Calculated properties

crystal; symmetry; theory; result
Ca2Pt7AlAs3; #119; r2SCAN; calculated energy gap 0.00 eV
Ce3MnGaS7; #173; HSE06; calculated energy gap 2.98 eV
Mg2PdSi; R3m; r2SCAN; "real relative permittivity (n² − k²) at 633 nm -0.12; absorptive part ε_2 of the complex permittivity for 633 nm light 11"
PaHBr2; P63/mmc; r2SCAN+rVV10; "imaginary part of the interband dielectric function at 0.5 eV 8.9; imaginary part of the interband dielectric function at 0.75 eV 8.8; imaginary part of the interband dielectric function at 1 eV 14; imaginary part of the interband dielectric function at 1.25 eV 7.1; imaginary part of the interband dielectric function at 1.5 eV 2.2; imaginary part of the interband dielectric function at 2 eV 1.2"